crystal & symmetry & system & method & remark & result \\
\hline
ordered PbS$_{0.25}$Se$_{0.5}$Te$_{0.25}$ & R-3m & ordered R3m structure with 40% unlike-atom pairs & PBEsol & - & energy relative to the R3m ordering with 20% unlike pairs 0.167 meV per atom \\
bixbyite In$_2$O$_3$ & Ia-3 & +1.5% equibiaxial strain in (111), other strain components zero & r²SCAN & - & strain energy 6.124 meV per atom; mean in-plane normal stress in the tension-positive convention 5.259 GPa \\
MoMnAs (molybdenum manganese arsenide) & P-43m & +1.5% [110] uniaxial strain, lateral dimensions fixed & r2SCAN+SOC & - & electronic density of states near the Fermi level (within about 0.4 eV) 0.410 states/eV per atom \\
Ni$_7$Mg intermetallic & Fm-3m & (001)-plane biaxial strain: +1% & MS-B86bl & - & electronic density of states near the Fermi level (within about 0.2 eV) 0.947 states/eV per atom; degree of spin polarisation around E$_F$ -62.42 %; largest on-site spin moment 0.708 Bohr magnetons \\
pyrite-type GeN$_2$ & - & - & TASK & - & strong-absorption onset (α = 10 μm⁻¹) 4.502 eV; R(589 nm) 18.23 %; index of refraction at 589 nm 2.490; extinction coefficient at 589 nm 0.000; index of refraction at 193 nm 3.417; extinction coefficient at 193 nm 0.786 \\
Nb5WCo4 & P4/mmm & -0.75% uniaxial strain along [001] & SOGGA & - & electronic density of states near the Fermi level (within about 0.2 eV) 1.082 states/eV per atom; strain energy 0.715 meV per atom; uniaxial normal stress (compression negative) -1.963 GPa \\
MgPb$_4$Se$_5$ (magnesium lead selenide) & R-3m & - & TPSS & doubtful: it includes the strain energy of another functional's geometry & formation energy -0.73 eV per atom \\
WO3 & Pbcn & -3% biaxial strain in the (001) plane & r2SCAN+rVV10+SOC & - & mean in-plane normal stress in the tension-positive convention -3.776 GPa \\